Simulation summary

RPBE gives the (325̄3) twin boundary in zirconium with the hexagonal close-packed structure (remark: the same calculation in r2SCAN missed its lab check; a lower structure may exist; may depend on the cell's size) a specific grain boundary energy of 0.596 J m-2.

DD-PBE0 gives an O vacancy in amorphous In-Ga-Zn oxide (In:Ga:Zn = 1:3:6) (154-atom sample no. 2, Fermi level at the conduction band minimum, against ½O2) (remark: a learned potential made the glass; not checked against measurements; corrected for the glass's own relaxation) a formation energy at the most stable site in charge state +2 of 3.16 eV.